At the DFT (LDA) level, the polar o-phase of ZrO2 (Pca2₁) ((101) thin film under -1% epitaxial strain, equal biaxial, single-domain, Cartesian 1 along the longest lattice vector, 3 along +P with fluorite as the zero of polarization) (remark: not checked against measurements) shows an out-of-plane d33,f of a substrate-clamped film of -4.27 pm/V. At the DFT-PBEsol level, polar orthorhombic (Pca21) Hf0.5Zr0.5O2 with Lu on 6.25% of the cation sites and compensating vacancies on 1.56% of the O sites ((111) film at -2% biaxial strain, one quasi-random Hf15Zr15Lu2O63 cell, single domain, axis 1 the long one and 3 along the polarization as counted from fluorite) (remark: not checked against measurements) shows an out-of-plane d33,f of a substrate-clamped film of -2.94 pm/V. According to DFT-PBEsol, polar orthorhombic (Pca21) Hf0.5Zr0.5O2 with Sr on 3.12% of the cation sites and compensating vacancies on 1.56% of the O sites ((111) film, -3% biaxial strain, Zr16Hf15SrO63 SQS cell, single domain, axis 1 = long axis, axis 3 ∥ P (fluorite reference)) (remark: not checked against measurements) has an out-of-plane d33,f of a substrate-clamped film of -5.70 pm/V. According to r2SCAN+rVV10, Ga-doped wurtzite Al0.75Sc0.25N with Ga on 8.33% of cation sites ((0001)-oriented film at 0% biaxial strain, single Al32Sc12Ga4N48 special quasirandom structure, monodomain) (remark: this method missed its lab check) has an out-of-plane d33,f of a substrate-clamped film of 8.32 pm/V. According to r2SCAN+rVV10, B-doped wurtzite Al0.67Sc0.33N with B on 16.7% of cation sites ((0001)-oriented film at -3% biaxial strain, single Al24Sc16B8N48 special quasirandom structure, monodomain) (remark: this method missed its lab check) has an out-of-plane d33,f of a substrate-clamped film of 5.17 pm/V. According to DFT (LDA), polar orthorhombic (Pca21) Hf0.5Zr0.5O2 with Gd on 12.5% of the cation sites and compensating vacancies on 3.12% of the O sites ((001) film at 0% biaxial strain, one quasi-random Hf14Zr14Gd4O62 cell, single domain, axis 1 the long one and 3 along the polarization as counted from fluorite) (remark: not checked against measurements) has an out-of-plane d33,f of a substrate-clamped film of -2.53 pm/V. At the r2SCAN+rVV10 level, HfO2 (Pca2₁) doped with Ti at 6.25% of the cation sublattice ((001) film, 0% biaxial strain, Hf30Ti2O64 SQS cell, single domain, axis 1 = long axis, axis 3 ∥ P (fluorite reference)) (remark: not checked against measurements) shows an out-of-plane d33,f of a substrate-clamped film of -3.94 pm/V. According to DFT (LDA), wurtzite GaN with 16.7% Zn and 16.7% Zr on the cation sublattice ((0001)-oriented film at +2% biaxial strain, single Ga32Zn8Zr8N48 special quasirandom structure, monodomain) (remark: the same calculation in r2SCAN+rVV10 missed its lab check) has an out-of-plane d33,f of a substrate-clamped film of 10.41 pm/V. At the DFT-PBEsol level, polar orthorhombic (Pca21) Hf0.5Zr0.5O2 with Al on 12.5% of the cation sites and W on 6.25% of the cation sites (stress-free, one quasi-random Hf13Zr13Al4W2O64 cell, single domain, axis 1 the long one and 3 along the polarization as counted from fluorite) (remark: not checked against measurements) shows a d33,f (clamped film, along c) of -7.02 pm/V. At the r2SCAN+rVV10 level, Sc-doped wurtzite GaN with Sc on 33.3% of cation sites ((0001)-oriented film at 0% biaxial strain, single Ga32Sc16N48 special quasirandom structure, monodomain) (remark: this method missed its lab check) shows an out-of-plane d33,f of a substrate-clamped film of 7.49 pm/V. According to DFT-PBEsol, Ga-doped wurtzite Al0.75Sc0.25N with Ga on 16.7% of cation sites ((0001)-oriented film at +1% biaxial strain, single Al28Sc12Ga8N48 special quasirandom structure, monodomain) (remark: the same calculation in r2SCAN+rVV10 missed its lab check) has an out-of-plane d33,f of a substrate-clamped film of 11.22 pm/V. At the DFT-PBEsol level, Zn-doped wurtzite BeO with Zn on 41.7% of cation sites (stress-free, Be28Zn20O48 SQS supercell, one configuration, monodomain) (remark: not checked against measurements) shows a d33,f (clamped film, along c) of 2.57 pm/V.